CHOH* fragmentation step giving CH* + OH* on an Mo(111) slab by rev-vdW-DF2 -> d(C–O) at the transition state for the bond being cleaved 1.86 Å, transition-state imaginary-mode wavenumber with immobile slab atoms, sign dropped 387 cm^-1, total net Bader charge of the adsorbed species in the TS geometry -1.01 e, ZPVE correction to the forward barrier height -0.06 eV